Relaxed structures from a DFT study of the gas-phase protolysis Rh(CH2CHCHCH2)Cp + CH3SH → Rh(CH2CHCHCH2)(CH3S) + CpH

They can include metastable forms and fragments. Learned potentials proposed many of the starting structures.

A free molecule (5 C, 9 H, 1 Rh and 1 S atoms, singlet), relaxed in ωB97X-D3(BJ):
16
pbc="F F F"
Rh -0.238 0.22 -0.224
C -1.255 -1.589 0.049
H -1.996 -1.896 -0.694
H -1.617 -1.593 1.082
C 0.115 -1.827 -0.256
H 0.412 -2.301 -1.197
C 1.126 -1.201 0.546
H 2.163 -1.218 0.199
C 0.701 -0.348 1.593
H -0.115 -0.632 2.266
H 1.45 0.31 2.045
C -0.078 2.493 -1.083
H 0.672 1.902 -0.432
H 0.503 2.759 -1.976
H -0.283 3.382 -0.472
S -1.562 1.54 -1.447

The products' complex (10 C, 15 H, 1 Rh and 1 S atoms, singlet), relaxed in ωB97X-D3(BJ):
27
pbc="F F F"
Rh -0.338 0.28 0.04
C -1.823 1.239 -1.217
H -2.85 0.865 -1.195
H -1.352 1.246 -2.202
C -1.424 2.137 -0.2
H -2.12 2.458 0.58
C -0.03 2.421 -0.033
H 0.292 2.951 0.868
C 0.906 1.791 -0.886
H 0.705 1.659 -1.952
H 1.963 1.85 -0.612
C -1.207 -0.318 1.906
H -2.041 0.246 2.325
C -1.28 -1.425 1.019
H -2.22 -1.859 0.675
C 0.034 -2.19 1.078
H 0.077 -2.919 1.913
C 0.913 -0.967 1.305
H 2.003 -0.979 1.251
C 0.191 -0.026 2.09
H 0.604 0.793 2.681
C 1.876 -1.322 -1.902
H 2.435 -0.374 -1.915
H 2.212 -1.915 -1.037
H 2.133 -1.883 -2.815
S 0.09 -1.058 -1.896
H 0.251 -2.703 0.133
